DFT results

According to MACE-MPA-0 (machine-learned potential), monoclinic ZrTiFe7 (Cm) has a formation enthalpy of -0.15 eV/atom.
According to r2SCAN meta-GGA, Mg2Cd3ZnO6 (P2/m) has a formation enthalpy of -1.77 eV/atom.
At the rev-vdW-DF2 level, CuWS2Se2 (P-3m1) shows a formation enthalpy of -0.12 eV/atom.
According to r2SCAN meta-GGA, rhombohedral Ge6Si3C (R3m) has a formation enthalpy of 0.27 eV/atom.
At the HSE06 hybrid DFT level, tetragonal Hf2WPt (P4/mmm) shows a formation enthalpy of -0.56 eV/atom.
According to MACE-MPA-0 (machine-learned potential), tetragonal Cu5Al4 (I4/mmm) has a formation enthalpy of -0.17 eV/atom.
According to DFT (PBEsol), rhombohedral Fe6AlSi (R-3m) has a formation enthalpy of -0.30 eV/atom.
According to HSE06 hybrid DFT, tetragonal SrPdGe3 (I4mm) has a formation enthalpy of -0.59 eV/atom.